When a W-on-Zr substitution in ordered Hf0.5Zr0.5N in P-1 (sublattice concentration 1/8) is calculated with GGA-PBE, the ΔE_sub is 3.73 eV.